First-principles data

Q: What does r²SCAN (VASP, relaxed, k points: 4) give for sample 3 of Si$_{0.5}$Ge$_{0.5}$ contacted by amorphous Ti$_{0.50}$(Si,Ge)0.50 with the Si atom at site 1 of plane 3 (adjacent to 2 Ge and 2 Si) replaced by Ga?
A: The segregation energy from the bulk is -0.381 eV, the shift of the electron barrier is 0.235 eV and the volume added by the dopant is -2.86 Å³.

Q: What does r²SCAN (our DFT code, unrelaxed) give for the B-for-Ge substitution at site 3 in plane 1 of the a-Ti$_{0.33}$(Si,Ge)0.67-on-Si$_{0.5}$Ge$_{0.5}$ contact (coordination 1 Ti + 2 Ge + 1 Si, sample 2)?
A: The segregation energy from the bulk is 0.512 eV and the shift of the electron barrier is 0.213 eV.

Task: estimate the PET-MAD (a learned potential, unrelaxed) result for phosphorus in place of germanium at site 5, coordinated to 3 Ti and 2 Si, inside the amorphous Ti$_{0.33}$(Si,Ge)0.67 layer contacting the Si$_{0.5}$Ge$_{0.5}$ substrate (sample 3).
Answer: segregation energy from the bulk -0.6 eV